DFT results

We ran r2SCAN on WC-type ruthenium monoboride and found that its density is 9.24 g/cm³, its energy above competing phases is -58 meV/atom, its cohesive energy is 6.60 eV/atom and its states at Fermi level is 0.25 per eV per atom. When beta-HfMo2O8 [C2/c] is calculated with r2SCANh, the volume is 13 Å³/atom. We ran r2SCAN+U on Ba₁₁VO₁₃ [P4/mmm] and found that its volume is 20 Å³/atom. We ran r2SCAN on Lu₃SbF₁₂ [R3] and found that its net moment is 0.0 μB/atom.